First-principles data

| compound | space group | method | theoretical excess of the least direct gap over the band gap by DD-RSH-CAM [eV] |
|---|---|---|---|
| orthorhombic BiTaO$_4$ | - | DD-RSH-CAM with spin-orbit coupling | 0.05 |
| triclinic Bi$_3$VO$_7$ | P$\bar{1}$ | DD-RSH-CAM with spin-orbit coupling | 0.04 |
| trigonal Ca$_3$Ga$_3$TaSi$_2$O$_{14}$ | P321 | DD-RSH-CAM with spin-orbit coupling | 0.12 |
| orthorhombic Li$_2$SrNb$_2$O$_7$ | Cmcm | DD-RSH-CAM with spin-orbit coupling | 0.01 |
| lime (CaO) | - | DD-RSH-CAM | 0.43 |